DFT results

alpha-quartz SiO2 (P3221), complex of an interstitial fluorine atom and an interstitial hydrogen atom
functional: hybrid DFT (HSE06)
total magnetisation (charge state +1): 1 μ_B
total magnetisation (charge state 0): 0 μ_B
total magnetisation (charge state -2): 0 μ_B

scheelite CaWO4, (001) surface plane, terminated by 2 O, with CaW beneath, from the bulk band edges
functional: DFT (r2SCAN)
ionisation energy: 7.92 eV

huntite-type NdFe3(BO3)4, (01-12) surface plane, terminated by half a layer of O, with FeB, half a layer of O and O beneath
functional: r2SCAN+U
surface energy per unit area: 1.08 J m⁻²

CaBe2As2 (P-3m1), (0001) surface, ending in Be over As, from the bulk band edges
functional: hybrid DFT (HSE06)
ionisation energy: 4.84 eV

NaAgF4 (I4/mcm), (112) surface plane, F-terminated, with 2 F beneath
functional: DFT (r2SCAN)
surface energy per unit area: 0.34 J m⁻²

Mg4ZnO5 (C2/m), (201) surface plane, terminated by half a layer of Zn, with O beneath, from the bulk band edges
functional: DFT (r2SCAN)
conduction band minimum below the vacuum level: 0.94 eV

InHf3N2 (P63/mmc), neutral indium vacancy, indium-rich environment
functional: DFT (r2SCAN)
unrelaxed defect formation energy: 3.09 eV

Mg3MnCl8 (R-3m)
functional: r2SCAN+U+rVV10
theoretical direct band gap: 4.52 eV